First-principles data

Within r²SCAN, O9P2Sn2 in C2/m is found to have a bulk modulus of 104 GPa.